clean (110) facet of W, reaction [C4H9S]* + Hf(NMe2)4 → NMe2* + [C4H9S]Hf(NMe2)3 (Hf(NMe2)4 = tetrakis(dimethylamido)hafnium) at a full inhibitor layer of butanethiol (bound by BuSH → C4H9S* + ½ H2; 6.1 per nm²), 1.48 nm² surface unit cell / r²SCAN+rVV10 (remark: not checked against measurements; an inhibitor lifts off the surface, over an unknown barrier; from a constrained structure, not a true saddle) / apparent activation energy relative to the separated reactants: 7.94 eV / energy barrier with respect to the adsorbed state: 8.43 eV
clean TiN (100) facet, tricarbonyl(trimethylenemethane)ruthenium adsorbed on a full inhibitor layer of benzaldehyde (bound by benzaldehyde → benzaldehyde*; 2.2 per nm²), 1.78 nm² surface unit cell / r²SCAN+rVV10 (remark: not checked against measurements) / non-dissociative adsorption energy (negative if bound): -0.53 eV
a-SiO2 slab with 4.1 surface OH per nm², reaction O-H* + CoCp(CO)2 → O-Co(CO)2* + CpH (CoCp(CO)2 = dicarbonyl(cyclopentadienyl)cobalt) at a full inhibitor layer of acetic acid (bound by AcOH + OH* → C2H3O2* + H2O; 3.4 per nm²), 1.45 nm² surface unit cell / ωB97M-V//r²SCAN+rVV10 (remark: not checked against measurements; from a constrained structure, not a true saddle; one patch of a glass that a learned potential made; the slab has a lower form) / apparent activation energy relative to the separated reactants: 2.43 eV / energy barrier with respect to the adsorbed state: 3.15 eV / change in transition-state energy due to the inhibitor (inhibited − uninhibited, most favorable site on each): 1.38 eV
amorphous HfO2 with 6.7 OH per nm², inhibitor layer of butylsilane (bound by SiH3(nBu) + H* → SiC4H11* + H2), 1.19 nm² cell, 0.8 molecules per nm² / r²SCAN+rVV10 (remark: one patch of a glass that a learned potential made; this layer may not form) / van der Waals surface coverage: 0.31 / largest pinhole diameter: 7.4 Å / ⟨z_top⟩ of the adsorbed molecules relative to the surface: 3.4 Å